First-principles data

crystal, symmetry, method, remark, elastic Debye temperature [K]
MoZr5, Cmmm, DFT-PBEsol, -, 266.3
WLi3O3F3, R3, DFT-PBEsol, -, 401.2
Sr2CaSbBr2Cl, P4/mmm, DFT-PBEsol, -, 229.8
Na2TlInCl4, P2/m, DFT-PBEsol, -, 175.7
AlBa2, I4/mmm, DFT-HSE06, -, 154.3
BiCo, P63/mmc, DFT-PBEsol, -, 280.1
TaNi5, Cmmm, DFT-PBEsol, -, 439.4
ScCsO2, P63/mmc, DFT-HSE06, -, 412.6
thortveitite-type cobalt pyroarsenate, -, DFT-PBEsol, doubtful: it relaxed to a cell whose proportions differ from the given one's by over 8%, 405.7
Hf2ZnGa5, Cmmm, PET-OMAD-S (machine-learned potential), -, 343.3
BiCoS, Pmn21, DFT-PBEsol, -, 330.5
AlGaZnTa, I-4m2, DFT-HSE06, -, 416.1